Calculated properties

We ran DFT (r2SCAN) on hexagonal Zr2Mn3Os (P6_3/mmc, no. 194) and found that its G-modulus is 79 GPa and its Young's modulus is 198 GPa.

When cubic GaTi3N4 (Pm-3m, no. 221) is calculated with r2SCAN+rVV10, the mass density is 5.87 g cm⁻³, the energy relative to competing phases is 233 meV per atom, the E_coh is 6.08 eV/atom and the total DOS at the Fermi energy is 0.40 per eV per atom.

When orthorhombic MoIrSi (Pnma, no. 62) is calculated with DFT (r2SCAN), the V/N is 14.2 Å3/atom.

We ran hybrid DFT (HSE06) on orthorhombic La3InTe6 (P2_12_12, no. 18) and found that its calculated direct band gap is 0.83 eV and its calculated energy gap including spin-orbit interaction is 0.56 eV.

When 2H-BaCoO3 (P6_3/mmc, no. 194) is calculated with DFT (r2SCAN), the degree of elongation of the equilibrium particle shape is 1.72, the flatness of the minimum-surface-energy crystal shape is 1, the Wulff area ratio A_{hkl}/A_total for the dominant form is 62 %, the weighted surface energy γ̄ (Wulff shape) is 0.79 J/m^2, the formation energy of a 5 nm nanoparticle is -1.966 eV/atom and the degree of sphericity of the equilibrium crystal habit is 0.89.

We ran DFT (r2SCAN) on tetragonal Ni3Pt4Al (I4/mmm, no. 139) (without spin polarization) and found that its mass density is 15.44 g cm⁻³, its E_coh is 5.41 eV/atom and its total DOS at the Fermi energy is 1.394 per eV per atom.

We ran DFT (r2SCAN) on trigonal Zr3Tc2Al (P-3m1, no. 164) and found that its G-modulus is 67 GPa and its Young's modulus is 175 GPa.

When the (0001) surface of α-MoTe2 is calculated with r2SCAN+D4, the E_vac − E_VBM is 5.00 eV. Measurements on the (0001) surface of MoTe2 (P63/mmc) find an ionisation energy of 4.9 eV ((0001) face, photoemission).

We ran DFT (r2SCAN) on tetragonal Tm2NpO6 (P4_2/mnm, no. 136) and found that its formation energy from the elements is -3.62 eV/atom.

We ran DFT (r2SCAN) on the (0 1 0) surface of orthorhombic Zr3OsO (Cmcm, no. 63) and found that its surface energy γ is 1.46 J/m^2.

We ran hybrid DFT (HSE06) on monoclinic Ba2ErBiO6 (C2/m, no. 12) and found that its V/N is 15.5 Å3/atom.

We ran r2SCAN+rVV10 on Ta2MoSeS5 (Cm) and found that its mass density is 6.61 g cm⁻³, its energy relative to competing phases is 18 meV per atom, its E_coh is 5.61 eV/atom and its total DOS at the Fermi energy is 0.44 per eV per atom.

When monoclinic Ca2(O2)F2 (C2/m, no. 12) (temperature: 300) is calculated with PET-OMAD, anharmonic (SCPH), static frequency at 300 K, on a structure that the potential relaxed and DFT didn't, the static SCPH frequency of the lowest zone-center optical mode at 300 K using an MLIP is 141 1/cm.

We ran DFT (r2SCAN) on triclinic Zn8CrTi7N16 (P1, no. 1) and found that its V/N is 11.9 Å3/atom.

When trigonal PbCu2SiS4 (P3_221, no. 154) is calculated with r2SCAN+rVV10, the G-modulus is 29 GPa and the Young's modulus is 75 GPa.

When monoclinic K2Ti2O5 (C2/m, no. 12) is calculated with DFT (r2SCAN), the separation between the self-trapped electron level and the bottom of the conduction band is 1.39 eV, the self-trapping energy EST for electrons is 0.51 eV and the EST (electron localised on a metal or metalloid) is 0.51 eV.

We ran DFT (r2SCAN) on rhombohedral Mg8ZnIr7F48 (R-3, no. 148) and found that its formation energy from the elements is -2.49 eV/atom.

When CaFe2I8 (P-3m1) is calculated with DFT (r2SCAN), the maximum magnetic moment on an individual atom is 3.67 Bohr magnetons, the magnetic polarization J is 0.00 T and the energy of the lowest non-ferromagnetic order relative to the ferromagnetic state is -24 meV per magnetic atom.

When orthorhombic Cu2MgSiSe4 (Pmn2_1, no. 31) is calculated with a search for surface states (r2SCAN), the calculated extent of unoccupied surface states into the band gap is 0.00 eV, the calculated intrusion of filled surface bands into the bulk gap is 0.00 eV and the calculated total extent of surface states into the band gap is 0.00 eV.

When monoclinic Zn2TeS (Cm, no. 8) is calculated with hybrid DFT (HSE06), the calculated direct band gap is 2.11 eV and the calculated energy gap including spin-orbit interaction is 1.99 eV. As measured, ZnS0.5Te0.5 (alloy) has a band gap of 2.36 eV.

We ran r2SCAN+rVV10 on monoclinic UO2(C3H12N2)(SO4)2·H2O (P2/c, no. 13) and found that its separation between the self-trapped electron level and the bottom of the conduction band is 1.67 eV and its self-trapping energy EST for electrons is 0.84 eV.

When the (21-30) surface of RuB (P-6m2) is calculated with DFT (r2SCAN), the surface energy γ is 3.11 J/m^2.

We ran r2SCAN+rVV10 on monoclinic Ag8In7HfTe8Se8 (C2, no. 5) and found that its mass density is 5.95 g cm⁻³, its energy relative to competing phases is 90 meV per atom, its E_coh is 3.29 eV/atom and its total DOS at the Fermi energy is 0.15 per eV per atom.

When monoclinic Al2Ge2O7 (C2/c, no. 15) is calculated with DD-r2SCANH with spin-orbit coupling, the calculated energy band gap is 7.73 eV.

We ran evGW0 on rhombohedral K4Ge2Si3O12 (R-3c, no. 167) and found that its calculated energy band gap is 6.42 eV.

When the (2 0 1) surface of orthorhombic SrCaSn (Pnma, no. 62) is calculated with r2SCAN+rVV10, the surface energy γ is 0.83 J/m^2.

When triclinic BaPdHf7O16 (P1, no. 1) is calculated with r2SCAN0, the calculated energy band gap is 4.01 eV.

We ran DFT (r2SCAN) on the (113) surface of Mn2Pd9Tl (P4/mmm) and found that its vacuum work function is 4.67 eV.

We ran G0W0 with spin-orbit coupling on monoclinic InAsSe (Pm, no. 6) and found that its calculated energy band gap is 1.77 eV.

We ran DFT (r2SCAN) on tetragonal Ca5Sn3O (I4/mcm, no. 140) and found that its K0 is 37 GPa.

When Ni16Sn15AsO48 (R3) is calculated with r2SCAN+U, the calculated energy band gap is 0.43 eV.

When BaBe2Si2O7 (Pmn21) is calculated with an estimate of Ce³⁺'s light (r2SCAN+U ΔSCF and a learned potential's force constants), the estimated Ce³⁺ Stokes shift is 0.13 eV and the estimated bandwidth of each component of the Ce³⁺ emission doublet at 300 K is 152 meV.